DFT results

transition-state theory on optB88-vdW//r²SCAN+rVV10 (no better than guessing on published processes) run on bare TiN(100) versus amorphous SiO2 with 4.1 OH per nm², initial uptake of tricarbonyl(trimethylenemethane)ruthenium after the inhibitor 3-hexyne (100 Pa; a full layer wherever it stays), precursor at 10 Pa (remark: r2SCAN+rVV10 missed its lab check on sticking probabilities; first steps on ideal surfaces, not a film's selectivity; one patch of a glass that a learned potential made; the limits are for a further step that takes 1 s or no time; the reference surface relaxed to a lower form; the slab has a lower form; this approach missed its lab check on selectivity; uptake on TiN(100) is rough) finished: lower limit of log10(uptake rate on TiN(100) / uptake rate on SiO2) at 150 °C = -17.6, lower limit of log10(uptake rate on TiN(100) / uptake rate on SiO2) at 250 °C = -16.7, lower limit of log10(uptake rate on TiN(100) / uptake rate on SiO2) at 350 °C = -15.9, upper limit of the common logarithm of the ratio of the uptake rate on the (100) surface of TiN to that on SiO2 at 150 °C = -14.9, upper limit of the common logarithm of the ratio of the uptake rate on the (100) surface of TiN to that on SiO2 at 250 °C = -10.1, upper limit of the common logarithm of the ratio of the uptake rate on the (100) surface of TiN to that on SiO2 at 350 °C = -6.6